DFT results

formula  symmetry  system  theory  remark  result
interstitial Li in amorphous Na₂Si₂O₅  -  Fermi level at mid-gap  r2SCAN  not checked against measurements; a learned potential made the glass  most stable charge state 1 e
an extra La atom in amorphous Al2SiO5  -  Fermi level at mid-gap  HSE06 on r2SCAN geometries  not checked against measurements; a learned potential made the glass  most stable charge state 3 e
interstitial Ru in amorphous In₂O₃  -  Fermi level at mid-gap  PBEsol on r2SCAN geometries  not checked against measurements; a learned potential made the glass; an electronic state is unsure; charge or spin leaves the guest in some cells  most stable charge state 4 e
hexagonal SiC (silicon carbide)  P6₃mc  S_C at the C core of the basal-plane 90° Shockley partial dislocation, 4H polytype, Burgers vector 1/3⟨1-100⟩, line along ⟨11-20⟩, glide plane (0001), core structure: glide set, with the double-period reconstruction, one defect per 12.3 Å of line  HSE06 on r2SCAN geometries  not checked against measurements  most stable charge state (at the core, Fermi level at mid-gap) 1 e; most stable charge state (in the bulk, Fermi level at mid-gap) 2 e; transition level above the bulk valence band (+2/+1, at the core) 1.23 eV; transition level above the bulk valence band (+1/0, at the core) 1.90 eV; transition level above the bulk valence band (+2/+1, in the bulk) 2.59 eV; transition level above the bulk valence band (+1/0, in the bulk) 2.80 eV
an extra Sr atom in organosilicate glass (SiCOH) with one methyl group to each Si  -  Fermi level at mid-gap  DD-PBE0 on r2SCAN geometries  not checked against measurements; the glass is a bond-switching model  most stable charge state 2 e
GaAs  F-43m  Ga on As's site at the Ga core of the 30° Shockley partial, Burgers vector 1/6⟨112⟩, line along ⟨110⟩, glide plane (111), core structure: glide set, with its core atoms paired along the line, one defect per 16.0 Å of line  HSE06 on r2SCAN geometries  not checked against measurements  most stable charge state (at the core, Fermi level at mid-gap) 0.00 e; most stable charge state (in the bulk, Fermi level at mid-gap) -1 e; transition level above the bulk valence band (0/-2, at the core) 1.02 eV; transition level above the bulk valence band (+1/0, in the bulk) 0.13 eV; transition level above the bulk valence band (0/-1, in the bulk) 0.33 eV; transition level above the bulk valence band (-1/-2, in the bulk) 0.73 eV
single K interstitial in a-C:H with 36% H content  -  Fermi level at mid-gap  PBEsol on r2SCAN geometries  not checked against measurements; the glass is a bond-switching model  most stable charge state 1 e
an extra Ga atom in porous organosilicate glass (SiCOH) with two methyl groups to three Si  -  Fermi level at mid-gap  PBEsol on r2SCAN geometries  not checked against measurements; the glass is a bond-switching model  most stable charge state 1 e
extra K atom in PSG with P:Si = 1:8  -  Fermi level at mid-gap  DD-PBE0 on r2SCAN geometries  not checked against measurements; the glass is a bond-switching model  most stable charge state 1 e
cubic Si (silicon)  Fd-3m  Sn replacing Si at the 90° Lomer dislocation, Burgers vector 1/2⟨110⟩, line along ⟨110⟩, glide plane (001), core structure: 5/7 ring, one defect per 15.4 Å of line  HSE06 on r2SCAN geometries  not checked against measurements; the crystal between the cell's cores is strongly sheared  most stable charge state (at the core, Fermi level at mid-gap) 0.00 e; most stable charge state (in the bulk, Fermi level at mid-gap) 0.00 e
added Y atom in a-SiCN:H (H content 39 at.%)  -  Fermi level at mid-gap  r2SCAN  not checked against measurements; the glass is a bond-switching model  most stable charge state 1 e
interstitial Rb in amorphous Si₃N₄  -  Fermi level at mid-gap  r2SCAN+rVV10 on r2SCAN geometries  not checked against measurements; a learned potential made the glass; the guest binds to a flaw of the glass in some cells  most stable charge state 1 e
an extra Mg atom in hydrogenated amorphous silicon, with 10% H  -  Fermi level at mid-gap  r2SCAN  not checked against measurements; a learned potential made the glass; no lower charge was tried  most stable charge state 0.00 e
interstitial Cu in amorphous As₂Se₃  -  Fermi level at mid-gap  r2SCAN  this method missed its lab check; a learned potential made the glass; no lower charge was tried; the guest binds to a flaw of the glass in some cells  most stable charge state -1 e
an extra Ru atom in phosphosilicate glass with one P to eight Si  -  Fermi level at mid-gap  r2SCAN+rVV10 on r2SCAN geometries  not checked against measurements; the glass is a bond-switching model  most stable charge state 0.00 e
interstitial Zn impurity in hydrogenated silicon nitride dielectric (amorphous SiN:H, [H] = 20 at.%)  -  Fermi level at mid-gap  r2SCAN+rVV10 on r2SCAN geometries  not checked against measurements; the glass is a bond-switching model; no lower charge was tried; the guest binds to a flaw of the glass in some cells  most stable charge state 0.00 e
interstitial Ga in amorphous In₂O₃  -  Fermi level at mid-gap  r2SCAN  not checked against measurements; a learned potential made the glass  most stable charge state 3 e
extra barium atom in fluorosilicate glass (SiOF) with F content of 7%  -  Fermi level at mid-gap  r2SCAN+rVV10 on r2SCAN geometries  not checked against measurements; the glass is a bond-switching model  most stable charge state 2 e
interstitial Cd in amorphous InGaZnO₄  -  Fermi level at mid-gap  r2SCAN+rVV10 on r2SCAN geometries  not checked against measurements; a learned potential made the glass  most stable charge state 2 e
interstitial Al in amorphous TiO₂  -  Fermi level at mid-gap  r2SCAN  not checked against measurements; a learned potential made the glass  most stable charge state 3 e
interstitial Cu in amorphous MgAl₂O₄  -  Fermi level at mid-gap  r2SCAN  not checked against measurements; a learned potential made the glass  most stable charge state 1 e
lanthanum interstitial in methylated silica glass (SiCOH) with two methyls per three silicon atoms  -  Fermi level at mid-gap  r2SCAN+rVV10 on r2SCAN geometries  not checked against measurements; the glass is a bond-switching model; a higher charge may be more stable  most stable charge state 1 e
interstitial Li in amorphous InGaZnO₄  -  Fermi level at mid-gap  r2SCAN+rVV10 on r2SCAN geometries  not checked against measurements; a learned potential made the glass  most stable charge state 1 e
an extra Rb atom in fluorosilicate glass (SiOF) with 7% F  -  Fermi level at mid-gap  r2SCAN  not checked against measurements; the glass is a bond-switching model  most stable charge state 1 e
an extra Ga atom in amorphous AlN  -  Fermi level at mid-gap  PBEsol on r2SCAN geometries  not checked against measurements; a learned potential made the glass  most stable charge state 1 e
an extra Cu atom in amorphous In2O3  -  Fermi level at mid-gap  HSE06 on r2SCAN geometries  not checked against measurements; a learned potential made the glass  most stable charge state 2 e
thallium interstitial in methylated silica glass (SiCOH) with two methyls per three silicon atoms  -  Fermi level at mid-gap  r2SCAN+rVV10 on r2SCAN geometries  not checked against measurements; the glass is a bond-switching model  most stable charge state 1 e
interstitial Ca impurity in hydrogenated silicon nitride dielectric (amorphous SiN:H, [H] = 20 at.%)  -  Fermi level at mid-gap  DD-PBE0 on r2SCAN geometries  not checked against measurements; the glass is a bond-switching model; no lower charge was tried; the guest binds to a flaw of the glass in some cells  most stable charge state 0.00 e
interstitial Ru in amorphous Ga₂O₃  -  Fermi level at mid-gap  PBEsol on r2SCAN geometries  not checked against measurements; a learned potential made the glass  most stable charge state 3 e
an extra Cu atom in amorphous SnO2  -  Fermi level at mid-gap  HSE06 on r2SCAN geometries  not checked against measurements; a learned potential made the glass  most stable charge state 2 e
an extra Al atom in organosilicate glass (SiCOH) with one methyl group to three Si  -  Fermi level at mid-gap  r2SCAN  not checked against measurements; the glass is a bond-switching model  most stable charge state 1 e
added Ru atom in a-SiCN:H (H content 39 at.%)  -  Fermi level at mid-gap  DD-PBE0 on r2SCAN geometries  not checked against measurements; the glass is a bond-switching model  most stable charge state 0.00 e